{"formula": "cubic KCrH3", "sg": "Pm-3m", "xc": "GGA-PBEsol", "remark": "doubtful", "DOS within ~0.2 eV of E_F [states/eV per atom]": 0.121, "near-E_F spin polarization [%]": 92.04}
{"formula": "orthorhombic ZrGeO4", "sg": "Cmmm", "xc": "GGA-PBE", "hole effective mass m_h* harmonically averaged over directions [m_e]": 1.781}
{"formula": "tetragonal PbZn2PSb", "sg": "P4mm", "case": "P = 3 GPa", "xc": "r²SCAN", "cell parameter a [Å]": 3.968, "c-axis lattice parameter [Å]": 7.612, "density [g/cm3]": 6.800, "mean nearest-neighbor separation [Å]": 2.655, "distance from phosphorus to the closest atom in its first coordination shell [Å]": 2.522, "distance from P to its farthest first-shell neighbor [Å]": 2.522}
{"formula": "TiS2", "sg": "P-3m1", "xc": "PBE+D3(BJ)", "lowest Γ-point phonon frequency excluding acoustic modes (imaginary reported as negative) [cm-1]": 165.5}
{"formula": "tetragonal HfTiO4", "sg": "P-421m", "case": "+2.4% (001) biaxial strain", "xc": "GGA-PBEsol", "calculated lowest direct bandgap [eV]": 2.529}
{"formula": "monoclinic ZrWSn2Se4S4", "sg": "C2/m", "case": "+1.5% (100) biaxial strain, out-of-plane dimension fixed", "xc": "MACE-MPA-0 (machine-learned potential)", "energy relative to the unstrained structure [meV per atom]": 2.838, "direction-averaged in-plane stress σ_ip (positive for tension) [GPa]": 1.156}
{"formula": "4H-Ag", "sg": "P63/mmc", "case": "relaxed from P63/mmc", "experiment": "Ag (Fm-3m): bulk modulus = 103.6 GPa (single crystal, from (C11+2C12)/3, ultrasonic)", "xc": "DFT-LDA", "K_0 [GPa]": 135}
{"formula": "tetragonal GaAl3N4", "sg": "P-4m2", "xc": "BLYP", "lowest Γ-point phonon frequency excluding acoustic modes (imaginary reported as negative) [cm-1]": 183.0}
{"formula": "cubic LuGdIn2", "sg": "Fm-3m", "xc": "MACE-MPA-0 (machine-learned potential)", "K_0 [GPa]": 57}
{"formula": "orthorhombic WZrN2", "sg": "Pmma", "xc": "PET-OMat-S (machine-learned potential)", "G_VRH [GPa]": 157.4, "Hill-averaged Young's modulus [GPa]": 398.6, "Poisson's ratio (Hill)": 0.266, "polycrystalline longitudinal sound velocity [km s⁻¹]": 6.647, "S-wave velocity of the polycrystalline material [km s⁻¹]": 3.752, "Θ_D (elastic) [K]": 554.5}
{"formula": "orthorhombic TiIrO4", "sg": "Cmmm", "case": "+1.5% [001] uniaxial strain", "xc": "GGA-PBEsol", "average volume per atom [Å³/atom]": 10.6}
{"formula": "rhombohedral Cs6OI4", "sg": "R-3c", "xc": "MACE-MPA-0 (machine-learned potential)", "E_form [eV per atom]": -1.54}
{"formula": "rock-salt SnSe", "experiment": "SnSe (Pnma): Young's modulus = 26.4 GPa (ultrasonic pulse echo); SnSe (α, Pnma): shear modulus = 16 GPa, Poisson's ratio = 0.22", "xc": "WC", "G_VRH [GPa]": 31.50, "Hill-averaged Young's modulus [GPa]": 79.42, "elastic stiffness c11 [GPa]": 145.2, "elastic stiffness c12 [GPa]": 10.38, "elastic stiffness c44 [GPa]": 17.87, "Poisson's ratio (Hill)": 0.261}
{"formula": "rhombohedral Mo2RhNiAl4", "sg": "R-3m", "case": "P = 12 GPa", "xc": "SevenNet-0 (machine-learned potential)", "average volume per atom [Å³/atom]": 13.3}
{"formula": "6H-SiC", "sg": "P63mc", "case": "started as P63mc", "experiment": "formation enthalpy = -0.338 eV/atom (6H, 298 K)", "xc": "GGA-PBE", "remark": "doubtful: it includes the strain energy of another functional's geometry", "E_form [eV per atom]": -0.27}
{"formula": "monoclinic Ga5Al3P4As4", "sg": "Cm", "xc": "GFN1-xTB (tight binding)", "K_0 [GPa]": 58}
{"formula": "monoclinic MgFeO2", "sg": "C2/m", "xc": "r2SCAN+rVV10", "remark": "not the ground state", "maximum spin magnetic moment on a single atom [μB]": 3.617}
{"formula": "rhombohedral AgCuCl2", "sg": "R-3m", "xc": "PET-OMat-S (machine-learned potential)", "average volume per atom [Å³/atom]": 19.1}
{"formula": "hexagonal Zr6TiTe2", "sg": "P-62m", "xc": "GGA-PBE", "remark": "without LO-TO splitting", "maximum zone-center phonon frequency (no LO-TO splitting) [cm-1]": 267}
{"formula": "monoclinic Hg2P3", "sg": "C2/m", "xc": "GGA-PBE", "DOS within ~0.2 eV of E_F [states/eV per atom]": 0.159}
{"formula": "Hf5CuSn3", "sg": "P63/mcm", "case": "+1% biaxial strain in the (0001) plane", "xc": "r²SCAN", "average volume per atom [Å³/atom]": 20.7}
{"formula": "trigonal InBNAs", "sg": "P3m1", "case": "lattice fixed to that of GaBNAs", "xc": "DFT-LDA", "calculated E_gap [eV]": 0.00}
{"formula": "monoclinic In4Ga2NAs5", "sg": "C2", "xc": "GGA-PBEsol", "average volume per atom [Å³/atom]": 23.7}
{"formula": "trigonal SnGe", "sg": "P-3m1", "xc": "PET-MAD-S 1.6 (machine-learned potential)", "average volume per atom [Å³/atom]": 29.1}